First-principles data

Formula	System	Method	Remark	Result
amorphous GaZnO_x (Ga/Zn = 1/5)	O vacancy (charge +1; the missing O was bonded to 2 Ga and 1 Zn; nearest metals Ga at 1.8 Å, Ga at 2.0 Å, Zn at 2.6 Å, Zn at 3.0 Å and Zn at 3.4 Å)	r²SCAN	not checked against measurements; a learned potential made the glass; this form is never the stable one in HSE06	square root of the second central moment of the full EPR spectrum due to In, Ga and H hyperfine interactions 37.9 mT; RMS field spread σB of the whole In, Ga and H EPR hyperfine pattern about its center of gravity (largest single-nucleus contribution excluded) 22.3 mT; participation ratio P of the spin distribution (~150-atom cell, whole cell = 1) 0.068
amorphous InGaO_x (In/Ga = 2/1)	O vacancy holding one H (charge 0; as H on metal; the missing O was bonded to 2 In and 2 Ga; nearest metals Ga at 1.9 Å, Ga at 2.1 Å, In at 2.2 Å, In at 2.6 Å and Ga at 3.4 Å)	LAK on r2SCAN geometries	not checked against measurements; a learned potential made the glass; it may ionize in a larger cell; this form is never the stable one in HSE06	square root of the second central moment of the full EPR spectrum due to In, Ga and H hyperfine interactions 486.2 mT; RMS field spread σB of the whole In, Ga and H EPR hyperfine pattern about its center of gravity (largest single-nucleus contribution excluded) 29.8 mT; participation ratio P of the spin distribution (~180-atom cell, whole cell = 1) 0.036
amorphous mixed oxide of indium, gallium and zinc in the atomic proportions 1:2:1	O vacancy (charge +1; the missing O was bonded to 2 In, 1 Ga and 1 Zn; nearest metals Zn at 2.1 Å, In at 2.2 Å, In at 2.3 Å, Ga at 2.5 Å and In at 3.3 Å)	HSE06 on r2SCAN geometries	not checked against measurements; a learned potential made the glass; this form is never the stable one in HSE06	square root of the second central moment of the full EPR spectrum due to In, Ga and H hyperfine interactions 170.2 mT; RMS field spread σB of the whole In, Ga and H EPR hyperfine pattern about its center of gravity (largest single-nucleus contribution excluded) 33.6 mT; participation ratio P of the spin distribution (~170-atom cell, whole cell = 1) 0.061
amorphous mixed oxide of indium, gallium and zinc in the atomic proportions 2:3:1	O vacancy holding one H (charge 0; as H on metal; the missing O was bonded to 1 In and 2 Ga; nearest metals Ga at 1.9 Å, In at 1.9 Å, Ga at 2.1 Å, Ga at 3.1 Å and Ga at 3.6 Å)	HSE06 on r2SCAN geometries	not checked against measurements; a learned potential made the glass; this form is never the stable one in HSE06	square root of the second central moment of the full EPR spectrum due to In, Ga and H hyperfine interactions 165.9 mT; RMS field spread σB of the whole In, Ga and H EPR hyperfine pattern about its center of gravity (largest single-nucleus contribution excluded) 75.8 mT; participation ratio P of the spin distribution (~170-atom cell, whole cell = 1) 0.045